Within r2SCAN, substitutional iridium on the indium site in cubic In2O3 (charge 0, on the In site with 6 O at 2.18 Å) (remark: such values missed their lab check, which had only other elements) is found to have an initial-state In 3d BE shift vs. the perfect crystal (avg. of 6 atoms, 3.3 Å from defect center) of -0.05 eV and an initial-state In 3d BE shift vs. the perfect crystal (avg. of 3 atoms, 3.8 Å from defect center) of 0.05 eV. Substitutional hafnium on the gallium site in CuAu-type As2GaIn (In and Ga in alternate (001) planes (the real alloy is mostly random), charge +1) was studied in r2SCAN (remark: such values missed their lab check, which had only other elements; one k-point can split like atoms by about 0.3 eV), where its initial-state In 3d BE shift vs. the perfect crystal (avg. of 8 atoms, 4.2 Å from defect center) equals 0.29 eV and its initial-state Ga 2p BE shift vs. the perfect crystal (avg. of 3 atoms, 4.2 Å from defect center) equals 0.24 eV.